formula; symmetry; case; theory; remark; Voronoi spin population of the atom [electrons]
4H-SiC; P63mc; interstitial Au, 4H polytype, charge +2, spin 1/2, about Cs symmetry, nucleus: Au with 4 C at 2.04 to 2.38 Å and 1 Si at 2.31 Å, part of the defect, 2.1 Å from the atom with the most spin; PBEsol on HSE06 geometries; -; 0.152
monoclinic hafnium oxide; No. 14; Nb at the Hf position, charge 0, spin 1/2, about C1 symmetry, nucleus: Hf with 7 O at 2.05 to 2.25 Å, 3.45 Å from the atom with the most spin; PBEsol on HSE06 geometries; -; 0.010
ordered Hf₀.₅Zr₀.₅O₂; No. 7; defect pair of F at the O position and F at the O position, polar orthorhombic phase, Hf and Zr in alternate (001) planes, charge +1, spin 1/2, on the O site with 1 Hf and 2 Zr at a mean 2.11 Å and the O site with 2 Hf and 1 Zr at a mean 2.11 Å, about C1 symmetry, nucleus: Zr with 7 O at 2.06 to 2.26 Å, 3.42 Å from the atom with the most spin; PBEsol on HSE06 geometries; this charge is never the stable one; 0.035
diamond cubic silicon; No. 227; defect pair of a substitutional Zn dopant and Ni at an interstitial site, charge 0, spin 1, about C3v symmetry, nucleus: Ni with 1 Zn at 2.30 Å and 6 Si at 2.48 to 2.59 Å, part of the defect and with the most spin; r²SCAN on HSE06 geometries; the ground state is unsure; 0.652
cubic gallium phosphide; -; defect pair of N at the P position and S at the P position, charge 0, spin 1/2, about Cs symmetry, nucleus: Ga with 1 N at 2.03 Å and 3 P at 2.37 to 2.40 Å, 3.33 Å from the atom with the most spin; r²SCAN on HSE06 geometries; this charge is never the stable one; 0.047
zinc-blende SiGe; F-43m; Ni on Si's site, an ordered alloy, charge +1, spin 1/2, about C3v symmetry, nucleus: Si with 4 Ge at 2.40 Å, 7.84 Å from the atom with the most spin, mean of 3 alike; PBEsol on HSE06 geometries; sensitive to the k-mesh; 0.010
hexagonal lanthanum oxide; No. 164; defect pair of F at the O position and N at the O position, charge -1, spin 1/2, on the O site with 6 La at a mean 2.73 Å and the O site with 4 La at a mean 2.39 Å, about Cs symmetry, nucleus: La with 6 O at 2.37 to 2.97 Å and 1 N at 2.40 Å, 3.82 Å from the atom with the most spin; PBEsol on HSE06 geometries; "this charge is never the stable one; the defect's images may have set the spin's place"; 0.084
monoclinic zirconia; -; Ni at the Zr position, charge +1, spin 1/2, about C1 symmetry, nucleus: Ni with 6 O at 1.84 to 2.05 Å, part of the defect, 1.93 Å from the atom with the most spin; PBEsol on HSE06 geometries; a lower, rearranged state exists; 0.025
HfSiO4; I41/amd; Mn on Hf's site, charge -2, spin 5/2, about D2d symmetry, nucleus: Si with 4 O at 1.60 to 1.64 Å, 3.0 Å from the atom with the most spin, mean of 2 alike; PBEsol on HSE06 geometries; -; 0.001
α-alumina; -; defect pair of Zn at the Al position and Cu at an interstitial site, charge +1, spin 1/2, about C1 symmetry, nucleus: O with 3 Al at 1.85 to 2.03 Å, 1 Cu at 1.96 Å and 1 Zn at 2.13 Å, 1.96 Å from the atom with the most spin; r²SCAN on HSE06 geometries; -; 0.087